* Li2PbSn (P4/mmm), -1.5% uniaxial strain along [110]: MACE-MPA-0 (machine-learned potential) (remark: without LO-TO splitting) ω_max(Γ) 272 cm^-1
* Hf3PtS3Se5 (P3m1, trigonal): HSE03 calculated VBM–CBM gap 0.49 eV
* Tl3ScF6 (Fm-3m, cubic): SevenNet-l3i5 (machine-learned potential) average volume per atom 20.7 Å^3/atom
* thallium bismuth selenide (TlBiSe2) (R-3m, rhombohedral), at the lattice parameters of TlBiS2: DFT (PBE) mean density of states in a window of roughly ±0.2 eV centred on EF 0.012 states/eV per atom